Within r²SCAN+rVV10//rev-vdW-DF2, *MoOBr₃ → *MoBr₃ + *O over Mo(110) (remark: the same calculation in rev-vdW-DF2 missed its lab check; a reactant or product has no intact minimum; further bonds break past the saddle) is found to have a reaction barrier measured from the adsorbed reactant of 0.72 eV.
*CH₂CHCH → *CHCHCH + *H over Cu(111) was studied in RPBE//rev-vdW-DF2, where its reaction barrier measured from the adsorbed reactant equals 1.13 eV.
Within r²SCAN+rVV10//rev-vdW-DF2, N₂H₄* → NH₂NH* + H* on Rh(111) already carrying 3.0 × 10¹⁴ CH₂CHCH₂/cm² (slab cell with a surface area of 1.01 nm²) (remark: the same calculation in rev-vdW-DF2 missed its lab check on clean surfaces' barriers; the slab's lower magnetic state isn't used) is found to have a reaction barrier measured from the adsorbed reactant of 0.66 eV, a reverse activation energy relative to the separately adsorbed products of 1.25 eV and a TS energy shift, covered minus clean surface, gas-referenced of 0.34 eV.
Within optB88-vdW//rev-vdW-DF2, *CH₃C(CH)(CH₃)NH₂ → *CH₃C(C)(CH₃)NH₂ + *H over Ru(0001) (remark: the same calculation in rev-vdW-DF2 missed its lab check) is found to have a reaction barrier measured from the adsorbed reactant of 0.27 eV.
*CH₂CHC → *CHCHC + *H over Ir(111) was studied in RPBE//rev-vdW-DF2, where its reaction barrier measured from the adsorbed reactant equals 0.80 eV.
Within rev-vdW-DF2, TiI* → Ti* + I* on the Si-terminated C49-TiSi₂(021) surface (a < c < b) (remark: this method missed its lab check; the surface itself rearranges) is found to have a reaction barrier measured from the adsorbed reactant of 0.76 eV.
Within RPBE//rev-vdW-DF2, the reaction Mo(cyclo[CCHCHCHCHCH])(C6H6)* → Mo(C6H6)* + cyclo[CCHCHCHCHCH]* on Si-terminated tetragonal MoSi2(112) (remark: the path may rise further; only an estimate, as no saddle converged) is found to have a reaction barrier measured from the adsorbed reactant of 0.64 eV.
CH₃CHCH(ads) → CH₃CCH(ads) + H(ads) on Si-terminated RhSi(011) (MnP type, axes b < a < c) was studied in RPBE//rev-vdW-DF2, where its reaction barrier measured from the adsorbed reactant equals 1.35 eV.